Calculations on the initial uptake of dicarbonyl(methylcyclopentadienyl)(nitrosyl)molybdenum after the inhibitor (dimethylamino)trimethylsilane (100 Pa; a layer with a one-molecule gap in each cell wherever it stays) on clean Mo(110) vs. a-Si3N4, σ(NH2) = 4.3 nm⁻², σ(NH) = 4.3 nm⁻² (p_precursor = 10 Pa) with transition-state theory on rev-vdW-DF2//r2SCAN+rVV10 (no better than guessing on published processes) (remark: this method missed its lab check on sticking probabilities; first steps on ideal surfaces, not a film's selectivity; one patch of a glass that a learned potential made; the slab has a lower form; this approach missed its lab check on selectivity; uptake on Mo(110) may be too high) yield a base-10 logarithm of the uptake rate on Mo(110) relative to Si3N4 at 150 °C of 12.9, a base-10 logarithm of the uptake rate on Mo(110) relative to Si3N4 at 250 °C of 11.5 and a base-10 logarithm of the uptake rate on Mo(110) relative to Si3N4 at 350 °C of 10.5.
Calculations on the (Cl_O + H_i) complex in alpha-aluminum(III) oxide (charge +1, spin 1/2, about C1 symmetry, nucleus: Cl with 4 Al at 2.14 to 2.26 Å, part of the defect, 3.64 Å from the atom with the most spin) with DFT-HSE06 (remark: this charge is never the stable one; the isotropic part lacks core polarization; in a test radical the isotropic part was over 25% off the all-electron value) yield a ³⁵Cl isotropic HFCC of -0.41 MHz and an anisotropic ³⁵Cl hyperfine parameter b (A∥ = a + 2b) of 0.09 MHz.